Calculated properties

[r²SCAN+rVV10] bare Ru(0001) facet, reaction SiH2Cl* → SiH2* + Cl* (further dissociation; following SiH2Cl2 → SiH2Cl* + Cl*; the grafted Si is bonded to three Ru of the surface), lateral cell area of 1.01 nm² (remark: not checked against measurements; a ligand had already left the adsorbed group, unlike in the equation; the starting fragment isn't quite the equation's): energy of reaction = -0.33 eV, reaction energy for forming the product at the most favorable site found = -0.53 eV
[r²SCAN+rVV10//rev-vdW-DF2] SiH2OC(CH3)(CHC(CH3)(O))* → SiH2* + acac* on Mo(321), acac: acetylacetonate (remark: not checked against measurements): surface reaction energy ΔE, each adsorbate in its own cell = -0.56 eV